Simulation summary

Task: estimate the DFT-HSE06 result for Hf5C3Sn2 (C2/m, #12).
Answer: electronic DOS in a window of about ±0.4 eV centered on the Fermi energy 0.226 states/eV per atom

Task: estimate the DFT-r2SCAN result for an antimony dopant on a sulfur site (SbS) (4-fold site) in AgBS2 (R3c, #161) (substituted fraction x = 1/12).
Answer: lattice parameter a 15.84 Å, lattice parameter c 7.171 Å, mean distance between the dopant and the closest atom 2.228 Å and relative change in volume per atom 1.972 %

Task: estimate the DFT-HSE06 result for BeTl2GeTe4 (I-42m, #121).
Answer: calculated direct gap Eg,dir 0.927 eV and hole effective mass (harmonic mean over directions) 0.502 m_0

Task: estimate the BEEF-vdW result for the (100) surface of Hf2Nb3TiC6 (C2/m) (4.8 Å film).
Answer: workfunction 3.85 eV

Q: What does DFT-PBEsol give for a (100) film of Th2NSbO (about 10 Å thick, with Ce for the outermost Th)?
A: The electronic DOS in a window of about ±0.2 eV centered on the Fermi energy is 1.092 states/eV per atom, the DOS spin polarization near EF is 87.33 % and the largest atomic spin magnetic moment is 0.534 μ_B.

Q: What does AM05 give for MoSi7C8 (P3m1, #156)?
A: The electronic DOS in a window of about ±0.4 eV centered on the Fermi energy is 0.121 states/eV per atom.

Task: estimate the DFT-PBEsol result for a platinum dopant on an iridium site (Pt_Ir) in L12 VIr3 (substituted fraction x = 1/24).
Answer: energy of substitution 0.09 eV

Task: estimate the DFT-PBEsol result for a neutral vacant oxygen site (VO) in zircon-type LuCrO4 (36-atom simulation cell, with respect to the elemental phases).
Answer: energy of formation 4.32 eV

Q: What does DFT-r2SCAN give for a (010)-oriented surface of Ca2Zn3In (Cm, #8) (thickness t = 9.1 Å)?
A: The electronic DOS in a window of about ±0.2 eV centered on the Fermi energy is 0.591 states/eV per atom.

Task: estimate the optB88-vdW result for a platinum dopant on a vanadium site (Pt_V) in scheelite scandium vanadate (substituted fraction x = 1/4) (remark: doubtful: it includes the strain energy of another functional's geometry).
Answer: energy of substitution 8.54 eV

Q: What does DD-r²SCANH give for NaLiAg4Cl6 (Cmmm, #65)?
A: The calculated band-gap energy is 3.69 eV.

Q: What does DFT-HSE06 give for a selenium dopant on an oxygen site (SeO) (site 4 of 4) in MgTi2O4 (R3m, #160) (substituted fraction x = 1/16) (remark: doubtful: the cells may differ in a second way, such as a distortion that only some of them made, so their differences needn't come from the stated change)?
A: The electronic DOS in a window of about ±0.4 eV centered on the Fermi energy is 0.138 states/eV per atom.

Q: What does DFT-PBEsol give for the (010) surface of V2Pt3Pd (Cmmm) (11.4 Å film)?
A: The calculated band-gap energy is 0.00 eV.

Q: What does r²SCAN+SOC give for a neutral vacant calcium site (VCa) (8-fold site) in Ca3Au4Sn (R-3m, #166) (32-site supercell)?
A: The electronic DOS in a window of about ±0.4 eV centered on the Fermi energy is 0.363 states/eV per atom.

Task: estimate the DFT-r2SCAN result for As substituting for Te (site 2 of 3) in Hf2STe3 (Pm) (1 in 12) (remark: doubtful: it includes the strain energy of another functional's geometry).
Answer: energy of substitution 1.07 eV

Task: estimate the DFT-PBEsol result for a neutral arsenic self-interstitial (As_i) in B6P5As (Cm, #8) (24-atom simulation cell, with respect to the elemental phases).
Answer: energy of formation 8.29 eV

Task: estimate the DFT-HSE06 result for a (100)-oriented surface of CuCd2InS4 (I-42m, #121) (thickness t = 11.3 Å).
Answer: calculated band-gap energy 1.90 eV

Q: What does PET-OMat-S (machine-learned potential) give for In substituting for Ge (site 2 of 2) in Zn3Ga2Ge3N8 (Cmm2) (1 in 6)?
A: The energy of substitution is 1.33 eV.

Task: estimate the DFT-HSE06 result for Mg6S5Se (C222).
Answer: calculated band-gap energy 4.26 eV

Q: What does r²SCAN+D3(BJ) give for a neutral S-on-Se antisite (site 3 of 3) in Pt3TeS2Se3 (Cm) (27-atom cell, from the pure elements)?
A: The energy of formation is -0.10 eV.

Task: estimate the WC result for a silver dopant on a gold site (AgAu) (site 4 of 4) in Ca3Au8Si3 (P-1, #2) (substituted fraction x = 1/16) (remark: doubtful: it includes the strain energy of another functional's geometry).
Answer: energy of substitution 0.24 eV

Q: What does DFT-r2SCAN give for a (010)-oriented surface of Au3In2Sn (P21/m, #11) (thickness t = 7.7 Å)?
A: The workfunction is 4.04 eV.

Task: estimate the DFT-PBEsol result for a film, in (001) orientation, of SrNi2In2 (about 10 Å thick, orientation given in the ordered crystal's axes, with tin in place of the outermost indium) (remark: doubtful).
Answer: electronic DOS in a window of about ±0.2 eV centered on the Fermi energy 0.696 states/eV per atom

Task: estimate the PBEsol+D3(BJ) result for Ga5AlN2P4 (Cm, #8).
Answer: calculated widest DOS gap near the Fermi level EF 0.322 eV and calculated energy separation between the highest filled and lowest empty states 0.322 eV

Q: What does DFT-r2SCAN give for an aluminum dopant on a beryllium site (AlBe) in Fr2BeSe2 (Ibam, #72) (substituted fraction x = 1/6)?
A: The energy of substitution is 0.98 eV.

Task: estimate the DFT-HSE06 result for neutral antisite rhodium on the phosphorus sublattice (RhP) in BaRh2P2 (I4/mmm, #139) (25-site supercell).
Answer: electronic DOS in a window of about ±0.4 eV centered on the Fermi energy 0.297 states/eV per atom

Task: estimate the r²SCAN+rVV10 result for VRuFePt (Pmmm) (remark: doubtful).
Answer: electronic DOS in a window of about ±0.4 eV centered on the Fermi energy 0.743 states/eV per atom, DOS spin polarization near EF -43.53 % and largest atomic spin magnetic moment 3.135 μ_B

Q: What does DFT-HSE06 give for La2Zn4GaAl3 (P-4m2, #115)?
A: The electronic DOS in a window of about ±0.4 eV centered on the Fermi energy is 0.245 states/eV per atom.

Q: What does DFT-PBEsol give for a (10-11)-oriented surface of Zr6Mn7 (R-3m, #166) (thickness t = 4.2 Å)?
A: The mean NN distance is 2.365 Å, the extent of the slab's atomic coordinates along the surface normal is 3.864 Å and the minimum atomic pair distance r_min is 2.087 Å.

Q: What does DFT-r2SCAN give for the (001) surface of AuAg3 (Cmcm) (9.4 Å film)?
A: The electronic DOS in a window of about ±0.2 eV centered on the Fermi energy is 0.242 states/eV per atom.

Q: What does r²SCAN+rVV10 give for Hf2ZrCrN4 (Pmmm, #47)?
A: The magnetic moment is 0.36 μB/atom.

Task: estimate the DFT-r2SCAN result for a (100)-oriented surface of Ga3Al2P5 (C2, #5) (thickness t = 8.6 Å).
Answer: electron affinity χ 3.63 eV